DFT results

| formula | system | method | remark | activation energy Ea (reference: reactants adsorbed separately) [eV] |
|---|---|---|---|---|
| the reaction Al(N(CH3)2)3* + TiBr4* → Al(N(CH3)2)3Br* + TiBr3* on Al-terminated Al3Ti(110) | - | rev-vdW-DF2 | this method missed its lab check; the program warned about an electronic state | 1.14 |
| step Rh(CH2CHCH2)3* + H* → Rh(CH2CHCH2)2* + CH3CHCH2* on Rh(111) with a preadsorbed H coverage of 5.1 nm⁻² | supercell area of 1.57 nm² | r2SCAN+rVV10//rev-vdW-DF2 | the same calculation in rev-vdW-DF2 missed its lab check on clean surfaces' barriers; a lower path, on which other bonds change too, may exist; only an estimate, as no saddle converged; the slab's lower magnetic state isn't used | 0.57 |
| the reaction acac* + H2O* → Hacac* + OH* on Ru(10-15) | Hacac: acetylacetone (enol), acac: acetylacetonate | optB88-vdW//rev-vdW-DF2 | the same calculation in rev-vdW-DF2 missed its lab check | 0.45 |
| the reaction C2H2* + O* → CHC* + OH* on Mo(321) | - | RPBE//rev-vdW-DF2 | - | 1.51 |
| reaction of surface-bound Mo(NH2)F with one hydrogen adatom that leaves Mo(NH2) and HF adsorbed on the Mo/N-terminated (001) face of beta-phase Mo2N | - | RPBE//rev-vdW-DF2 | the saddle is only one stage's, and another may be higher; DFT didn't follow the whole path; the top lies below the separated reactants or products | 2.02 |
| CH3N(CH3)CH2C(CH3)(O)O* + O* → CH3N(CH2)CH2C(CH3)(O)O* + OH* step on the (111) surface of Cu | - | rev-vdW-DF2 | this method missed its lab check | 0.99 |
| H2O* + I* → HI* + OH* step on the (111) surface of Ir | - | RPBE//rev-vdW-DF2 | - | 2.09 |
| the reaction TaF5* + H* → TaF4* + HF* on Al-terminated Al3Ta(110) | - | r2SCAN+rVV10//rev-vdW-DF2 | the same calculation in rev-vdW-DF2 missed its lab check; the saddle has no imaginary mode on a rigid slab | 1.64 |